Calculated properties

B2 PdCu (space group Pm-3m) (at 20 GPa) was studied in r²SCAN, where its mean Fermi velocity ⟨vF⟩ equals 4.373 10⁵ m/s, its directionally averaged bare plasma frequency equals 6.453 eV and its ρ0λ averaged over transport directions equals 8.592 10⁻¹⁶ Ω m².
Within GGA-PBE, 3C-gallium phosphide is found to have a theoretical minimum direct band gap of 1.881 eV. In experiments on it, the smallest direct gap is 2.8 eV.